Computed values

We ran PBE+U on V₂PbO₄ (Cmmm, orthorhombic) and found that its lattice constant a is 6.600 Å, its lattice constant b is 9.924 Å and its lattice constant c is 3.348 Å.

When Zn₃MgO₄ (P3m1, trigonal) (biaxially strained by +2.4% in the (0001) plane) is calculated with PBE, the lattice constant a is 3.371 Å, the lattice constant c is 10.26 Å, the density is 4.676 g/cm³, the mean distance to the nearest neighbour is 2.018 Å, the shortest distance from Mg to its first shell of neighbours is 2.010 Å and the longest distance from Mg to its first shell of neighbours is 2.011 Å.

When titanium dioxide (P3₂21, trigonal) (biaxially strained by +0.75% in the (0001) plane) is calculated with PBEsol, the lattice constant a is 5.755 Å, the lattice constant c is 6.211 Å, the density is 2.233 g/cm³, the mean distance to the nearest neighbour is 1.810 Å, the shortest distance from Ti to its first shell of neighbours is 1.810 Å and the longest distance from Ti to its first shell of neighbours is 1.810 Å. When unstrained TiO2 (phase not stated) is measured, the density is 4.28 g/cm³ (300 K).

We ran PBE+D3(BJ) on antimony trisulfide (R-3m, rhombohedral) (biaxially strained by -0.5% in the (0001) plane) and found that its lattice constant a is 3.859 Å, its lattice constant c is 27.31 Å, its density is 4.804 g/cm³, its mean distance to the nearest neighbour is 2.701 Å, its shortest distance from Sb to its first shell of neighbours is 2.660 Å and its longest distance from Sb to its first shell of neighbours is 2.864 Å. In the lab, unstrained Sb2S3 (stibnite, Pnma) shows a density of 4.52 g/cm³.

When GdLiGeO₄ (Pnma, orthorhombic) is calculated with PBE+U, the lattice constant a is 11.34 Å, the lattice constant b is 6.494 Å and the lattice constant c is 5.135 Å.

When antifluorite magnesium stannide is calculated with PBEsol, the lattice constant a is 6.736 Å, the density is 3.636 g/cm³ and the mean distance to the nearest neighbour is 2.917 Å. As measured, it has a = 6.777 Å (fluorite type (C1)) and a density of 3.66 g/cm³ (300 K).

When Co2AgPd (P-6m2) (+1.6% uniaxial strain along [1-100]) is calculated with PBE, the lattice constant a is 2.729 Å, the lattice constant c is 26.44 Å, the density is 9.816 g/cm³, the mean distance to the nearest neighbour is 2.651 Å, the shortest distance from Pd to its first shell of neighbours is 2.623 Å and the longest distance from Pd to its first shell of neighbours is 2.729 Å.

When TiWO₄ (Pmn2₁, orthorhombic) (biaxially strained by +1% in the (001) plane) is calculated with r2SCAN, the lattice constant a is 2.884 Å, the lattice constant b is 9.645 Å, the lattice constant c is 4.718 Å, the density is 7.484 g/cm³, the mean distance to the nearest neighbour is 1.947 Å and the shortest distance from Ti to its first shell of neighbours is 1.903 Å.

When γ-copper(I) iodide (F-43m, cubic) is calculated with PBEsol, the lattice constant a is 5.943 Å, the density is 6.028 g/cm³ and the mean distance to the nearest neighbour is 2.573 Å. When it is measured, a = 6.04 Å (cF8) and the density is 5.6 g/cm³.

When Sn₂GeSiO₈ (Cmm2, orthorhombic) (biaxially strained by +1.5% in the (010) plane) is calculated with PBE, the lattice constant a is 6.582 Å, the lattice constant b is 6.467 Å, the lattice constant c is 6.150 Å, the density is 5.913 g/cm³, the mean distance to the nearest neighbour is 1.902 Å and the shortest distance from Ge to its first shell of neighbours is 1.922 Å.

We ran PBE on InNiEr₄ (F-43m, cubic) and found that its lattice constant a is 13.42 Å.

We ran PBEsol on ZrTiO₄ (R-3m, rhombohedral) and found that its lattice constant a is 3.508 Å, its lattice constant c is 16.80 Å, its density is 5.649 g/cm³, its mean distance to the nearest neighbour is 2.088 Å, its shortest distance from Ti to its first shell of neighbours is 2.044 Å and its longest distance from Ti to its first shell of neighbours is 2.118 Å. Experimentally, ZrTiO4 (orthorhombic, Pbcn) has a density of 5.15 g/cm³ (theoretical density from unit cell).

When cubic perovskite lead metastannate (P = 3 GPa) is calculated with PBE, the lattice constant a is 4.088 Å, the density is 9.085 g/cm³, the mean distance to the nearest neighbour is 2.214 Å, the shortest distance from Sn to its first shell of neighbours is 2.044 Å, the longest distance from Sn to its first shell of neighbours is 2.044 Å and the change in volume is -1.910 %. As measured, PbSnO3 (phase not stated) at ambient pressure has a density of 8.1 g/cm³.

We ran PBEsol on CuIr₂ (Fm-3m, cubic) (P = 20 GPa) and found that its lattice constant a is 5.500 Å, its density is 17.89 g/cm³, its mean distance to the nearest neighbour is 2.381 Å and its mean distance from the Ir site to its 4 nearest neighbours is 2.381 Å.

We ran PBEsol on tungsten trisulfide (Imma, orthorhombic) (biaxially strained by +2% in the (010) plane) and found that its lattice constant a is 6.845 Å, its lattice constant b is 8.065 Å, its lattice constant c is 5.612 Å, its density is 6.003 g/cm³, its mean distance to the nearest neighbour is 2.290 Å and its shortest distance from W to its first shell of neighbours is 2.325 Å.

We ran PBE on InGaO3 (R-3) (+1% biaxial strain in the (0001) plane) and found that its lattice constant a is 5.351 Å, its lattice constant c is 14.19 Å, its density is 6.588 g/cm³, its mean distance to the nearest neighbour is 2.021 Å, its shortest distance from O to its first shell of neighbours is 1.991 Å and its longest distance from O to its first shell of neighbours is 2.311 Å.